Computed values

[r2SCAN meta-GGA] LaPdTl (space group P-62m): interband ε2 (0.5 eV) = 56, interband ε2 (0.75 eV) = 33, interband ε2 (1 eV) = 28, interband ε2 (1.25 eV) = 29, interband ε2 (1.5 eV) = 26, interband ε2 (2 eV) = 18
[r2SCAN meta-GGA] Mg6GaAl (space group Amm2): nearest neighbours (Mg–Mg) = 3.01 Å, nearest neighbours (Mg–Ga) = 3.04 Å, nearest neighbours (Mg–Al) = 3.05 Å